Formula, System, Method, Result
intermediate in the aqueous cleavage of the Ga-N bond of [Ga(OH)3-NH2]⁻ (a cluster model of GaN in an alkali) by HF with H3O⁺, "3 further explicit waters, etchant at 1 mol/L, its parts already together, a path on which the metal first binds the new group; at this point: with the bond whole and a new group other than water on the metal", ωB97M-V/SMD//B3LYP-D4, Ga-N Wiberg bond order (bond to the leaving group) 0.50; IAO charge on the central Ga atom 1.44 e; IAO charge q(N) of the leaving atom -0.79 e; Wiberg bond order (WBO) of the new gallium–fluorine bond 0.58
the second intermediate in the aqueous cleavage of the Ga-N bond of Ga(OH)2(H2O)-NHGa(OH)2(H2O) (a cluster model of GaN) by two HF, "3 further explicit waters, etchant at 1 mol/L, its parts already together, a path on which the metal first binds the new group; at this point: with the bond whole and a new group other than water on the metal", ωB97M-V/SMD//B3LYP-D4, Ga-N Wiberg bond order (bond to the leaving group) 0.47; IAO charge on the central Ga atom 1.33 e; IAO charge q(N) of the leaving atom -0.95 e
the transition state in the aqueous cleavage of the Ga-N bond of Ga(OH)2(H2O)-NHGa(OH)2(H2O) (a cluster model of GaN) by acid hydrolysis with H3O⁺, "3 further explicit waters, etchant at 1 mol/L, hydrolysis; at this point: Ga-N breaks", ωB97M-V/SMD//B3LYP-D4, Ga-N Wiberg bond order (bond to the leaving group) 0.09; IAO charge on the central Ga atom 1.38 e; IAO charge q(N) of the leaving atom -0.99 e